ordered PbZr0.5Ti0.5O3 (space group P4mm, tetragonal) | PBEsol | calculated band gap 1.7 eV
K (space group Fm-3m) | PBEsol | density of states within about 0.2 eV of the Fermi level 0.757 states/eV per atom | mean Fermi velocity 8.118 10⁵ m/s | shear modulus (Hill average) 1.32 GPa | Young's modulus (Hill average) 3.55 GPa | energy relative to the bcc structure 1.99 meV/atom | Poisson's ratio (Hill average) 0.340; vs expt.: K (Im-3m): Young's modulus 3.5 GPa; K (bcc, Im-3m): Poisson's ratio 0.35 (298 K, annealed); K (phase not stated): shear modulus 1.3 GPa (90 K, low reliability)
MgZn4CdTe6 (space group C2, monoclinic) | PBE+D3 | hole mass (harmonic mean over directions) 0.217 m_e
BaCoFeAs2 (space group I-4m2, tetragonal), +1% biaxial strain in the (001) plane | PBE | density of states within about 0.2 eV of the Fermi level 0.589 states/eV per atom | energy relative to the unstrained cell 1.596 meV/atom | mean in-plane stress, positive in tension 1.414 GPa